Q: What does HISS + one-dimensional multiphonon theory with HSE06 coupling give for O(i) in hafnia (Pca21) (total magnetic moment 1 μB for q = -1 and 0 μB for q = -2) (remark: one charge is never the lowest (negative U); from an extrapolated curve; near or past the s-wave limit, so it only shows fast capture; depends on where the coupling is taken; such values missed their lab check badly, and real capture can be far faster)?
A: The hole capture cross section by direct multiphonon emission at 300 K for the defect in charge state -2 is 2.3e-14 cm².